Computed values

With r²SCAN+rVV10, we obtain for triethylaluminium adsorbed on bare tungsten(110) (supercell area of 1.13 nm²) (remark: a lower, reacted state exists) a minimum interatomic distance between Al of the adsorbed molecule and W of the substrate surface of 2.63 angstrom, a minimum interatomic distance between C of the adsorbed molecule and W of the substrate surface of 2.44 angstrom, a relative lengthening of the molecule's most elongated Al-C bond upon adsorption of 10 % and a net charge of the adsorbed molecule by Bader charge analysis of 0.04 e.